With DD-RSH-CAM, we obtain for K_Al in ordered In0.25Al0.75P (space group P-43m, No. 215) (an ordered alloy) (remark: this charge state isn't settled) a closest potassium–phosphorus distance, charge state -2 of 2.84 Å and a K off-site displacement, q = -2 of 0.49 Å.